Crystal; Functional; Orientationally averaged effective hole mass (harmonic average) [m_0]
R-Nb₂O₅; PBEsol; 1.940